Formula, Symmetry, System, Theory, Volume per atom [Å³/atom]
rock-salt magnesium selenide, Fm-3m, biaxially strained by +3% in the (110) plane, LDA, 20
δ-Ni2Al3, -, "ε_[11-20] = -1%, uniaxial", HSE06, 13